| compound | case | functional | remark | Ar vibrational frequency (frozen host, lowest of three modes) [cm^-1] | Ar vibrational frequency (host atoms fixed, middle of three modes) [cm^-1] | Ar vibrational frequency (frozen host, highest of three modes) [cm^-1] |
|---|---|---|---|---|---|---|
| one argon atom introduced into the amorphous Ti35Al15N50 structure | in one cell, at the most stable site, with nearby atoms N 2.80, Al 2.87, N 3.03, N 3.04, Al 3.06, N 3.09, Al 3.11, Ti 3.14, N 3.15, N 3.17, Ti 3.32, Ti 3.43, Ti 3.74, Ti 4.02 Å away | DFT (r2SCAN) | a most stable site has a host atom moved to another place, and a lower one may have been missed; a learned potential made the glass | 134 | 155 | 202 |